PBEsol run on Ti3MoAl2 (space group P4/mmm), at 4 GPa finished: DOS near E_F (about ±0.2 eV) = 0.645 states/eV per atom
revTPSS run on Re3Si (space group Fm-3m), on the lattice of Ti3Si finished: DOS near E_F (about ±0.2 eV) = 0.916 states/eV per atom
r²SCAN run on MnO (space group P63mc) finished: DOS near E_F (about ±0.2 eV) = 0.056 states/eV per atom, spin polarisation in the vicinity of the Fermi level = 100 %, highest spin magnetic moment among all atomic sites = 4.498 μ_B [measured: MnO (Fm-3m): ordered moment = 4.58 μB (for Mn)]
WC run on rutile TaO2, +2.25% uniaxial strain along [100] finished: DOS near E_F (about ±0.2 eV) = 0.379 states/eV per atom